First-principles data

Compound & Theory & Remark & Oxygen coverage θ$_{O}$ [ML] \\
\hline
oxygen adlayer formed by 10 langmuirs of O$_{2}$ at 450 K on Rh(111) strained by -2% & kinetic Monte Carlo on the mean of r2SCAN and BEEF-vdW & - & 0.37 \\
oxygen adsorbed on Ti(0001) after dosing 37 L O$_{2}$ at 400 K & kinetic Monte Carlo on r2SCAN (VASP) & - & 0.51 \\
oxygen adsorbed on a single atomic layer of rhodium on ruthenium (0001) after a dose of 100 langmuir of O$_{2}$ at 600 kelvin & kinetic Monte Carlo on the mean of r2SCAN and BEEF-vdW & a bulk oxide is more stable & 0.41 \\
oxygen adsorbed on Os(0001) after dosing 100 L O$_{2}$ at 300 K & kinetic Monte Carlo on BEEF-vdW (VASP) & - & 0.67 \\
oxygen adsorbed on Mo(110) after dosing 99 L O$_{2}$ at 450 K & kinetic Monte Carlo on r2SCAN (VASP, runs: 64) & - & 0.76 \\
oxygen adsorbed on a single atomic layer of palladium on gold (111) after a dose of 10 langmuir of O$_{2}$ at 450 kelvin & kinetic Monte Carlo on the mean of r2SCAN and BEEF-vdW & - & 0.15 \\
oxygen adsorbed on a single atomic layer of rhodium on platinum (111) after a dose of 30 langmuir of O$_{2}$ at 200 kelvin & kinetic Monte Carlo on r2SCAN (VASP) & - & 0.57 \\
oxygen on a monolayer of Rh on Ir(111), after 100 L of O2 at 300 K & kinetic Monte Carlo on BEEF-vdW (VASP) & - & 0.50 \\